[transition-state theory on optB88-vdW//r2SCAN+rVV10] a-SiO2 with a surface OH coverage of 4.1 per nm², MoCl5 adsorbed on a full inhibitor layer of (dimethylamino)dimethyl(octyl)silane (bound by SiMe2(nOct)(NMe2) + H* → SiC10H23* + C2H7N; 2.8 per nm²), less one molecule per cell,, cell footprint 1.45 nm² (remark: not checked against measurements; a better pose may have been missed; one patch of a glass that a learned potential made; the reference layer relaxed to a lower form; the slab has a lower form; with estimated vibrations): Arrhenius activation energy of molecular desorption (400 °C) = 0.75 eV, log10 of the rate constant of molecular desorption in s⁻¹ (250 °C) = 9.3, log10 of the rate constant of molecular desorption in s⁻¹ (400 °C) = 11.0, log10 of the rate constant of molecular desorption in s⁻¹ (550 °C) = 12.0
[transition-state theory on rev-vdW-DF2//r2SCAN+rVV10] bare TiN(100), MoCl5 adsorbed on a full inhibitor layer of octylphosphonic acid (bound by OctPO3H2 → PC8H18O3* + ½ H2; 5.0 per nm²), 1.78 nm² cell (remark: not checked against measurements; the adsorbed precursor is ionized, so this holds only at about one per cell; with estimated vibrations): Arrhenius activation energy of molecular desorption (400 °C) = 0.73 eV, log10 of the rate constant of molecular desorption in s⁻¹ (250 °C) = 9.8, log10 of the rate constant of molecular desorption in s⁻¹ (400 °C) = 11.4, log10 of the rate constant of molecular desorption in s⁻¹ (550 °C) = 12.4
[transition-state theory on r2SCAN+rVV10] clean rhodium (111) surface, bis(ethylcyclopentadienyl)ruthenium adsorbed on a full inhibitor layer of butanethiol (bound by BuSH → C4H9S* + ½ H2; 7.0 per nm²), less one molecule per cell,, cell footprint 0.99 nm² (remark: not checked against measurements; r2SCAN+rVV10's magnetism here may be an artefact; the reference layer relaxed to a lower form; with estimated vibrations): Arrhenius activation energy of molecular desorption (250 °C) = 0.60 eV, log10 of the prefactor of molecular desorption in s⁻¹ (250 °C) = 18.2, log10 of the rate constant of molecular desorption in s⁻¹ (150 °C) = 11.0, log10 of the rate constant of molecular desorption in s⁻¹ (250 °C) = 12.4
[transition-state theory on rev-vdW-DF2//r2SCAN+rVV10] clean copper (110) surface, bis(ethylcyclopentadienyl)ruthenium adsorbed, cell footprint 1.08 nm² (remark: this method missed its lab check on desorption; crowded by its periodic images): Arrhenius activation energy of molecular desorption (250 °C) = 0.88 eV, log10 of the rate constant of molecular desorption in s⁻¹ (150 °C) = 6.6, log10 of the rate constant of molecular desorption in s⁻¹ (250 °C) = 8.6, log10 of the rate constant of molecular desorption in s⁻¹ (350 °C) = 9.9, log10 of the rate constant of molecular desorption in s⁻¹ (450 °C) = 10.9